Computed values

r²SCAN predicts that RbLiMgO2 (space group C2/m) has a hole eff. mass (11° from ab-plane normal) of 4.0 mₑ, a m_h* (11° from a) of 7.3 mₑ and a hole mass along the b-axis of 8.6 mₑ.
HSE predicts that TlBa2AcO5 (space group Cmc21) has a theoretical E_g (direct) of 2.64 eV, a theoretical fundamental gap including spin–orbit effects of 2.13 eV and a theoretical direct band gap with SOC of 2.59 eV.
r²SCAN gives BaSr2Si3O9 (space group P-1) a hole effective mass along [110] of 1.2 mₑ and a hole eff. mass (5° from [1−10]) of 29 mₑ.
r²SCAN predicts that Zr2WMn3 (space group R-3m) has a resistivity × MFP, worst axis of 19.3 ×10⁻¹⁶ Ω m² and a transport spin polarization of 53 %.